Simulation summary

Crystal & System & Theory & Remark & log10 of the uptake rate on H-terminated Si normalized to that on SiO$_2$ at 400 °C & log10 of the uptake rate on H-terminated Si normalized to that on SiO$_2$ at 500 °C & log10 of the uptake rate on H-terminated Si normalized to that on SiO$_2$ at 600 °C \\
\hline
Si(100)-(2×1), with one H on each dimer atom versus amorphous SiO2 with 4.1 OH per nm² & initial uptake of B2H6 with no inhibitor, precursor at 10 Pa & transition-state theory on r²SCAN+rVV10 (no better than guessing on published processes) & this method missed its lab check on sticking probabilities; first steps on ideal surfaces, not a film's selectivity; one patch of a glass that a learned potential made; the slab has a lower form; this approach missed its lab check on selectivity; uptake on H-terminated Si may be too low & -3.4 & -2.8 & -2.2 \\